Computed values

clean Si(111)-2×2 with adatoms, band of the Si-H stretch of SiH bonded to four Si (one mode per cell) at the reacting site after the step SiH4(g) → SiH3* + H* (at an adatom and the nearest rest atom (bare Si and bare Si)), cell area 1.5 nm² by r2SCAN+rVV10 (remark: the product may have lower forms) → mean length of the stretching bonds 1.497 Å, Cartesian force constant between the bond's two atoms (along the bond) 15.9 eV/Å²
amorphous SiO2 with 4.1 OH per nm², band of the Si-O stretch of OH bonded to Si (mixed with the motion of the slab's own bonds; the lower in wavenumber of 2 such; one mode per cell) at the reacting site after the step O-H* + Hf(NEtMe)4 → O-Hf(NEtMe)3* + HNEtMe, 1.5 nm² cell by r2SCAN+rVV10 (remark: one small patch, and a learned potential made the glass; the product may have lower forms) → mean length of the stretching bonds 1.626 Å, Cartesian force constant between the bond's two atoms (along the bond) 25.9 eV/Å², share of the named motion in the band 72 %